Task: estimate the r2SCAN+U result for Cu3NiO(PO4)2 in #14.
Answer: number of 3d electrons per copper atom in filled states 9.2, centroid of the occupied Cu 3d PDOS (E_VBM = 0) -3.31 eV, number of 3d electrons per nickel atom in filled states 8.2, centroid of the occupied Ni 3d PDOS (E_VBM = 0) -2.59 eV, number of 3p electrons per phosphorus atom in filled states 1.0 and centroid of the occupied P 3p PDOS (E_VBM = 0) -5.72 eV

Q: What does r2SCAN+rVV10 give for C12H12AgCuN3O7 in #2?
A: The number of 4d electrons per silver atom in filled states is 9.8, the centroid of the occupied Ag 4d PDOS (E_VBM = 0) is -1.98 eV, the number of 3d electrons per copper atom in filled states is 9.2, the centroid of the occupied Cu 3d PDOS (E_VBM = 0) is -2.19 eV, the number of 2p electrons per carbon atom in filled states is 2.6 and the centroid of the occupied C 2p PDOS (E_VBM = 0) is -5.48 eV.

Task: estimate the r2SCAN+rVV10 result for La3Cu3Bi4 in #220.
Answer: number of 6s electrons per bismuth atom in filled states 1.7, centroid of the occupied Bi 6s PDOS (E_VBM = 0) -10.79 eV, number of 6p electrons per bismuth atom in filled states 3.6 and centroid of the occupied Bi 6p PDOS (E_VBM = 0) -2.35 eV

Q: What does DFT (r2SCAN) give for VNi7Sb2As2 in #139?
A: The mean V Bader volume is 9.3 Å^3, the mean Ni Bader volume is 12.4 Å^3, the mean Sb Bader volume is 22.0 Å^3 and the mean As Bader volume is 20.6 Å^3.

Q: What does DFT (r2SCAN) give for Sc4MgRh2Ga in #166?
A: The average volume per atom is 18.3 Å³/atom.

Q: What does DFT (r2SCAN) give for Zr2TiAuN in P4/mmm?
A: The dNN(Ti–N) is 2.05 Å, the dNN(Zr–N) is 2.24 Å and the dNN(Zr–Au) is 3.03 Å.

Task: estimate the DFT (r2SCAN) result for Ta4Ru5Ga in #123.
Answer: maximum ρλ over the transport axes 56.8 ×10⁻¹⁶ Ω m² and charge-current spin polarization Pj 0.0 %

Task: estimate the DFT (r2SCAN) result for Ti5WAl2 in #139.
Answer: mean Ti Bader volume 12.5 Å^3, mean W Bader volume 28.4 Å^3 and mean Al Bader volume 20.4 Å^3

Task: estimate the r2SCAN+rVV10 result for TlGdI4 in #2.
Answer: Curie–Weiss temperature 1.8 K

Task: estimate the hybrid DFT (HSE06) result for NaAg2HCl4 in #42.
Answer: calculated energy band gap 2.67 eV

Task: estimate the DFT (r2SCAN) result for BaPdPtGa in #160.
Answer: colour parameter L* 75, colour parameter a* 2, CIELAB b* (+ yellow, − blue) 5 and CIELAB chroma 5

Q: What does DFT (r2SCAN) give for CaCuAgSi2 in #119?
A: The number of 3d electrons per copper atom in filled states is 9.7, the centroid of the occupied Cu 3d PDOS (EF = 0) is -3.24 eV, the number of 4d electrons per silver atom in filled states is 9.7, the centroid of the occupied Ag 4d PDOS (EF = 0) is -5.77 eV, the number of 3p electrons per silicon atom in filled states is 3.5 and the centroid of the occupied Si 3p PDOS (EF = 0) is -3.08 eV.

Q: What does hybrid DFT (HSE06) give for Ag2CrO2 in #164?
A: The calculated energy band gap is 0.00 eV.

Task: estimate the DFT (r2SCAN) result for SrAu2Zn in #62.
Answer: reflectivity at 450 nm 56 %, reflectivity at 550 nm 60 %, reflectivity at 633 nm 61 % and reflectivity at 650 nm 61 %

Task: estimate the r2SCAN+rVV10 result for LaYO2I2 in #99.
Answer: calculated lowest direct bandgap including spin-orbit interaction 3.45 eV

Task: estimate the DFT (r2SCAN) result for AgTeO4 in #14.
Answer: electric field gradient (EFG) Vzz at silver nuclei -5.09 ×10²¹ V/m², Ag quadrupolar asymmetry parameter ηQ 0.87, electric field gradient (EFG) Vzz at tellurium nuclei -17.1 ×10²¹ V/m² and Te quadrupolar asymmetry parameter ηQ 0.20

Q: What does DFT (r2SCAN) give for Ba2Ca4Ni in #139?
A: The local magnetic moment on Ba is 0.05 Bohr magnetons and the local magnetic moment on Ni is 0.11 Bohr magnetons.

Q: What does r2SCAN+rVV10 give for C15H14N3O2Pd in #2?
A: The number of 2p electrons per carbon atom in filled states is 2.7, the centroid of the occupied C 2p PDOS (E_VBM = 0) is -5.60 eV, the number of 2p electrons per oxygen atom in filled states is 4.3 and the centroid of the occupied O 2p PDOS (E_VBM = 0) is -5.70 eV.

Q: What does DFT (r2SCAN) give for ZrVAs in I4/mmm?
A: The bulk modulus K is 145 GPa.

Q: What does DFT (r2SCAN) give for Y3CoCu in C2/m?
A: The bulk modulus K is 49 GPa.

Task: estimate the DFT (r2SCAN) result for Ca2Zn5Si3 in #99.
Answer: partial DOS of Ca 3d states at EF per eV and Ca atom 0.24, partial DOS of Zn 3d states at EF per eV and Zn atom 0.010 and partial DOS of Si 3p states at EF per eV and Si atom 0.29

Q: What does DFT (r2SCAN) give for AcAuZn in #194?
A: The colour parameter L* is 88, the colour parameter a* is -3, the CIELAB b* (+ yellow, − blue) is 16 and the CIELAB chroma is 16.

Q: What does r2SCAN+U shifted to the HSE06 gap give for Rb4Fe2O5 in C2/c?
A: The photon energy hν at the 1 per micron onset of direct absorption is 4.04 eV, the calculated absorption onset relative to the band gap is 0.20 eV, the photon energy hν at the 10 per micron onset of direct absorption is 4.25 eV, the 589 nm absorption coefficient due to k-conserving transitions is 0.00 per μm and the ideal solar cell efficiency η (thickness L = 0.5 μm, direct absorption) is 0.0 %.

Q: What does DFT (r2SCAN) give for NbGaSb in #129 (remark: metallic, and in good metals electrons carry most of the heat)?
A: The bulk modulus divided by modulus of rigidity is 1.48, the longitudinal elastic wave velocity (vl) is 5.41 km/s, the shear-wave speed cs is 3.22 km/s, the mean acoustic wave velocity is 3.57 km/s, the Debye temperature (ΘD) is 396 K and the κL,min is 0.92 W/(m·K).